First-principles data

Calculations on CaCd2As2 (P-3m1) with LDA yield a frequency of the lowest Γ-point optical mode (negative values denote imaginary frequencies) of 63.48 1/cm.
Calculations on ZnIn2SnN4 (I-4) (+6.75% shear strain between [100] and [001]) with r2SCAN (remark: doubtful: differences from other cells or methods may come from unequal k-meshes, smearings or other settings) yield a frequency of the lowest Γ-point optical mode (negative values denote imaginary frequencies) of 127.3 1/cm.